DFT results

[r2SCAN+D3(BJ)-ATM] Ti4GaC2S (P-6m2): calculated band gap = 0.00 eV
[PBEsol] Hf2IrCo2 intermetallic, film, in (100) orientation,, film thickness ~10 Å, plane indexed on the ordered lattice: calculated band gap = 0.00 eV
[HISS] Cu2InAlTe4 (I-42m), (100) surface, 6.1 Å film: calculated band gap = 1.88 eV
[HSE06] ZrIr2Si (zirconium iridium silicide), film, in (001) orientation,, thickness: approx. 10 Å, indexing: ordered cell, substitution: Ni for outermost Ir: calculated band gap = 0.00 eV